PH4I in P4/nmm, sheet, 2 layers by r²SCAN+D4 => valence band maximum below the vacuum level 6.85 eV
RbCl2F in P4/mmm, (110) surface, 16.8 Å film by WC => valence band maximum below the vacuum level 5.83 eV
TlHfS2F(010) surface in P2_1/m, t_film = 12.7 Å by GGA-PBEsol => valence band maximum below the vacuum level 5.62 eV
BaMgAsF, (100) thin film, about 11 Å thick, orientation given in the ordered crystal's axes, with bismuth in place of the outermost arsenic by GGA-PBEsol => valence band maximum below the vacuum level 3.16 eV
InGaNAs(11-20) surface in P3m1, t_film = 7.5 Å by r²SCAN => valence band maximum below the vacuum level 5.29 eV
β-sodium gallate(010) surface, t_film = 7.2 Å by HSE => valence band maximum below the vacuum level 6.81 eV
Pb4CdS5(110) surface in I4, t_film = 12.9 Å by TM => valence band maximum below the vacuum level 4.54 eV
WMoS2Te2 in P2/m, isolated sheet, 2-layer stack by HSE06+D3 => valence band maximum below the vacuum level 6.21 eV